r2SCAN predicts that 2H β-gallium(II) selenide (temperature: 300, carriers: holes, doping: 19) has a p-type power factor anisotropy at 300 K (AMSET, best-axis peak over worst-axis value at the same doping) of 5.4, a hole deformation potential of 3.3 eV and a high-frequency dielectric constant used as input to AMSET of 6.9.